DFT results

Formula & Case & Method & Remark & Smallest-magnitude principal value of the ¹¹⁵In hyperfine tensor [MHz] & Indium-115 hyperfine tensor eigenvalue with the second-largest absolute value [MHz] & ¹¹⁵In HFC tensor principal value of greatest magnitude [MHz] \\
\hline
ZB indium phosphide & phosphorus-phosphorus pair (P_{In}–P_{In}), charge -1, spin 1/2, about C1 symmetry, nucleus: In with 4 P at 2.56 to 2.57 Å, 4.45 Å from the atom with the most spin & hybrid DFT (HSE06) & this charge is never the stable one; the isotropic part lacks core polarization & 96.6 & 101 & 125 \\
c-indium oxide & magnesium-zirconium pair (Mg_{In}–Zr_{In}), charge +1, spin 1/2, on the In site with 6 O at a mean 2.18 Å and the In site with 6 O at a mean 2.19 Å, about C1 symmetry, nucleus: In with 5 O at 2.09 to 2.19 Å, 2.58 Å from the atom with the most spin & hybrid DFT (HSE06) & the isotropic part lacks core polarization & -213 & -217 & -219 \\